r²SCAN predicts that BaNbF6 (space group R-3m) has an onset of opposite-spin states below the top of the valence band of 5.58 eV and an onset of opposite-spin states above the bottom of the conduction band of 0.44 eV.
r²SCAN predicts that BaZnIn3 (space group I-4m2) has an average QTAIM charge of Ba of 1.25 e, an average QTAIM charge of Zn of -0.22 e and an average QTAIM charge of In of -0.34 e.
r2SCAN+U gives La3MoO7 (space group P2_12_12_1) an elastic constant C44 of 81.8 GPa, an elastic constant C55 of 63.7 GPa and an elastic constant C66 of 49.6 GPa.
r²SCAN predicts that FePdAl2 (space group P4/mmm) has a reflectivity for light of wavelength 450 nm of 49 %, a reflectivity for light of wavelength 550 nm of 52 %, a reflectivity for light of wavelength 633 nm of 49 % and a reflectivity for light of wavelength 650 nm of 49 %.
r2SCAN+rVV10 gives C8H10MnN12 (space group P-1) a mean Mn spin moment together with the spin it induces in its surroundings of 5 Bohr magnetons.
r²SCAN gives VCo5Al4 (space group P4/mmm) a N(E_F) of 0.46 per eV per atom.
r2SCAN+rVV10 predicts that RbCeAuS3 (space group Cmcm) has a n(Rb 4p) per atom summed over filled states of 6.0, a centroid of the occupied Rb 4p PDOS (E_VBM = 0) of -10.34 eV, a n(Ce 5d) per atom summed over filled states of 2.2, a n(Ce 4f) per atom summed over filled states of 1.1, a centroid of the occupied Ce 4f PDOS (E_VBM = 0) of -0.79 eV and a n(Au 5d) per atom summed over filled states of 9.5.
r²SCAN predicts that TaV2Ru3 (space group P4/mmm) has an average volume per atom of 14.2 Å³ per atom.
r²SCAN predicts that FeNi4Cu2 (space group C2/m) has a N(E_F) of 0.86 per eV per atom.
r2SCAN+rVV10 gives Fr2HoAgBr6 (space group Fm-3m) an electron effective mass m* of 0.30 m₀.
r2SCAN+rVV10 predicts that Cd3MnS4 (space group P-43m) has an average Bader volume of Cd of 20.3 Å³, an average Bader volume of Mn of 14.3 Å³ and an average Bader volume of S of 29.4 Å³.
r²SCAN gives Zn12InAl6 (space group R-3m) a real part ε_1 of the complex permittivity for 633 nm light of -40 and an imaginary part of the dielectric constant at a wavelength of 633 nm of 27.
r²SCAN predicts that PdCuZn2 (space group Fm-3m) has a N(E_F) of 0.30 per eV per atom.
r2SCAN+U predicts that NaCrHfO4 (space group Imma) has an electron effective mass m* of 2.10 m₀.
r2SCAN+rVV10 gives K3NdBi2Se6 (space group C2/m) an average volume per atom of 30.1 Å³ per atom.
HSE gives NaTl2USe4 (space group P2/m) a calculated band gap E_g of 1.17 eV.
r2SCAN+rVV10 predicts that YMgScSe4 (space group Imma) has a n(Y 4d) per atom summed over filled states of 1.8, a n(Sc 3d) per atom summed over filled states of 1.6, a n(Se 4p) per atom summed over filled states of 4.9 and a centroid of the occupied Se 4p PDOS (E_VBM = 0) of -1.93 eV.
HSE predicts that HgCdOSe (space group Pca2_1) has a calculated E_g^dir of 0.34 eV, a calculated E_gap with SO coupling of 0.16 eV and a calculated minimum direct band gap with spin-orbit coupling of 0.24 eV.
HSE predicts that Tl2PuBr6 (space group P-31m) has a calculated E_g^dir of 1.36 eV.
r²SCAN gives Mg2CoSn2 (space group C2/c) a N(E_F) of 0.51 per eV per atom.
r²SCAN predicts that Ba3Ga4Ge2 (space group C2/m) has an intraband plasma frequency of 2.30 eV, an RMS Fermi velocity of 3.79 ×10⁵ m/s, a resistivity–mean free path product (ρλ) of 37.5 ×10⁻¹⁶ Ω m², a minimum plasma frequency of 1.72 eV, a maximum plasma frequency of 2.80 eV and a product of resistivity and electron mean free path along the most favourable axis of 25.3 ×10⁻¹⁶ Ω m².
r²SCAN gives CuIrS4 (space group P2_1/c) an elastic constant C11 of 215 GPa, an elastic constant C12 of 55.0 GPa, an elastic constant C13 of 58.6 GPa, an elastic constant C22 of 249 GPa, an elastic constant C23 of 83.4 GPa and an elastic constant C33 of 252 GPa.
r²SCAN predicts that RhTi2Se4 (space group C2/m) has an average Bader volume of Rh of 15.8 Å³, an average Bader volume of Ti of 9.9 Å³ and an average Bader volume of Se of 24.4 Å³.
r²SCAN gives SnNb6S8 (space group P-3) a n(Sn 5s) per atom summed over filled states of 1.9, a Sn 5s-band center vs. E_F (occupied states) of -7.04 eV, a n(Sn 5p) per atom summed over filled states of 1.8, a n(Nb 4d) per atom summed over filled states of 4.2, a Nb 4d-band center vs. E_F (occupied states) of -3.16 eV and a n(S 3p) per atom summed over filled states of 4.5.